Simulation summary

| crystal | symmetry | system | functional | magnetic moment within the atomic spheres of the uppermost Fe atoms [μ_B] |
|---|---|---|---|---|
| CaFe2O4 | Pnma | (101) surface, ending in O (out of FeO) over O, Fe (out of FeO) and Ca | r²SCAN+U | 3.86 |